Computed values

r2SCAN run on beta-silicon nitride, vacancy–Mg complex (Vac_N–Mg_Si), net charge +1, on the nitrogen lattice site with 3 N–Si bonds of 1.73 Å (remark: such values missed their lab check) finished: N 1s binding energy shift relative to defect-free bulk in the initial-state approximation (single atom 2.2 Å from the defect centre) = -1.00 eV, initial-state N 1s core-level binding-energy shift relative to the perfect crystal, averaged over 2 atoms 2.3 Å from the defect center = -1.24 eV, N 1s binding energy shift relative to defect-free bulk in the initial-state approximation (single atom 2.8 Å from the defect centre) = 1.58 eV, initial-state N 1s core-level binding-energy shift relative to the perfect crystal, averaged over 2 atoms 2.9 Å from the defect center = 0.77 eV, initial-state N 1s core-level binding-energy shift relative to the perfect crystal, averaged over 2 atoms 3.3 Å from the defect center = 1.23 eV, initial-state N 1s core-level binding-energy shift relative to the perfect crystal, averaged over 2 atoms 3.5 Å from the defect center = 1.31 eV
r2SCAN run on wurtzite gallium nitride in No. 186, P–P complex (P_N–P_N), q = 0 (remark: such values missed their lab check) finished: N 1s binding energy shift relative to defect-free bulk in the initial-state approximation (single atom 2.9 Å from the defect centre) = -0.08 eV, nitrogen 1s initial-state chemical shift in binding energy, referenced to the perfect lattice and averaged over the 4 atoms in the lower-valued of 2 distinct sets lying 4.3 Å from the centre of the defect = -0.03 eV, N 1s BE(defective) − BE(pristine), initial state only, 2-atom mean for the higher-valued of 2 kinds of site at 4.3 Å from the defect centre = 0.02 eV, N 1s binding energy shift relative to defect-free bulk in the initial-state approximation (single atom 4.9 Å from the defect centre) = -0.05 eV
r2SCAN run on w-aluminum nitride, O–Mg complex (O_N–Mg_Al), q = 0 (remark: such values missed their lab check) finished: initial-state N 1s ΔBE referenced to the defect-free host (1 atom, distance to defect center 2.5 Å, algebraic minimum over 2 nonequivalent sites at that distance) = -0.68 eV, initial-state chemical shift of the nitrogen 1s binding energy, referenced to the perfect lattice, for the atom with the higher value of 2 distinct kinds lying 2.5 Å from the centre of the defect = -0.55 eV, N 1s binding energy shift relative to defect-free bulk in the initial-state approximation (single atom 2.6 Å from the defect centre) = -0.68 eV, N 1s binding energy shift relative to defect-free bulk in the initial-state approximation (single atom 2.9 Å from the defect centre) = 0.22 eV, initial-state N 1s core-level binding-energy shift relative to the perfect crystal, averaged over 2 atoms 3.2 Å from the defect center = 0.20 eV, initial-state N 1s core-level binding-energy shift relative to the perfect crystal, averaged over 2 atoms 3.6 Å from the defect center = 0.20 eV
r2SCAN run on Si₂N₂O (disilicon dinitride oxide) in No. 36, F–F complex (F_O–F_O), q = 0 (remark: such values missed their lab check) finished: N 1s binding energy shift relative to defect-free bulk in the initial-state approximation (single atom 2.3 Å from the defect centre) = -0.13 eV, N 1s binding energy shift relative to defect-free bulk in the initial-state approximation (single atom 2.6 Å from the defect centre) = -0.36 eV, N 1s binding energy shift relative to defect-free bulk in the initial-state approximation (single atom 2.7 Å from the defect centre) = 0.02 eV, initial-state N 1s ΔBE referenced to the defect-free host (1 atom, distance to defect center 3.0 Å, algebraic minimum over 2 nonequivalent sites at that distance) = -0.37 eV, initial-state chemical shift of the nitrogen 1s binding energy, referenced to the perfect lattice, for the atom with the higher value of 2 distinct kinds lying 3.0 Å from the centre of the defect = 0.33 eV, initial-state N 1s ΔBE referenced to the defect-free host (1 atom, distance to defect center 3.1 Å, algebraic minimum over 2 nonequivalent sites at that distance) = -0.08 eV